Calculated properties

We ran MS1 on the tetragonal cerium dicarbide (110) surface [#139] (10.5 Å thick film) (remark: doubtful: the average over energy may be far from the value at the Fermi level itself, and can even change the other way) and found that its density of states within about 0.2 eV of the Fermi energy is 1.605 states/eV per atom.

When the monoclinic Sr2ZnGa2 (010) surface [#12] (7.1 Å thick film) is calculated with DFT-PBEsol, the density of states within about 0.2 eV of the Fermi energy is 0.679 states/eV per atom.

When the rhombohedral Ba2Pt2Al (10-11) surface [#166] (15.0 Å thick film) is calculated with r2SCAN+D3(BJ) (remark: doubtful: the cells may differ in a second way, such as a distortion that only some of them made, so their differences needn't come from the stated change), the density of states within about 0.2 eV of the Fermi energy is 0.606 states/eV per atom.

When the (001) surface of Cu2In [Cmcm] (4.3 Å film) is calculated with DFT-r2SCAN (remark: doubtful), the density of states within about 0.2 eV of the Fermi energy is 0.458 states/eV per atom.

We ran DFT-HSE06 on a slab cut parallel to the (001) plane of Zr3Sn (thickness ≈ 10 Å, Al substituted for the outermost Sn) and found that its density of states within about 0.2 eV of the Fermi energy is 0.870 states/eV per atom.

When the tetragonal TiV2N (100) surface [#129] (9.0 Å thick film) is calculated with DFT-HSE06, the density of states within about 0.2 eV of the Fermi energy is 0.492 states/eV per atom.

We ran DFT-PBEsol on the tetragonal Ba2La4As3N2 (101) surface [#139] (4.8 Å thick film) and found that its density of states within about 0.2 eV of the Fermi energy is 0.591 states/eV per atom.

We ran DFT-r2SCAN on the (11-20) surface of Co4NiAl3 [R3m] (3.9 Å film) and found that its density of states within about 0.2 eV of the Fermi energy is 0.550 states/eV per atom, its degree of spin polarisation around E_F is -23.19 % and its maximum site-projected spin moment is 2.143 μB.